DFT results

- rock salt NbC [Fm$\bar{3}$m], substitutional Mg on the Nb site, site fraction 1/16: HSE06 hybrid DFT (remark: doubtful) substitution energy 2.40 eV